Calculated properties

compound  symmetry  theory  reciprocal of the direction-averaged inverse hole effective mass [mₑ]
SnTiSi2O8  P3m1  r²SCAN  1.723